First-principles data

crystal	space group	method	result
K2 Mn1 S3	Cmcm	r2SCAN+rVV10	Mn-site field-gradient asymmetry parameter 0.08
Au6 Pd1 Zn2	C2/m	r2SCAN	Pd-site field-gradient asymmetry parameter 0.21
F8 Ir2 Ni1	C2/m	r2SCAN+U	Ni-site field-gradient asymmetry parameter 0.07; iridium electric field gradient (Vzz) -25.7 ×10²¹ V/m²; Ir-site field-gradient asymmetry parameter 0.76
B2 Ir5 Mg2 Si1	P4/mbm	r2SCAN	B-site field-gradient asymmetry parameter 0.51; magnitude of the B quadrupole coupling constant 0.155 MHz; highest NQR transition frequency for B 0.081 MHz
Pt8 Rh2 Zn1	C2/m	r2SCAN	Rh-site field-gradient asymmetry parameter 0.10
Ni3Ru2Pt4	C2/m	r2SCAN	Ru-site field-gradient asymmetry parameter 0.87
HfZrMo	I4mm	r2SCAN	Hf-site field-gradient asymmetry parameter 0.00; Zr-site field-gradient asymmetry parameter 0.00; Mo-site field-gradient asymmetry parameter 0.00
Al1 Cu3 Y4	Pmm2	r2SCAN	Al-site field-gradient asymmetry parameter 0.06